Calculated properties

We ran PBE on Na₂Au intermetallic (I4/mcm) and found that its density of states within about 0.2 eV of the Fermi level is 0.300 states/eV per atom.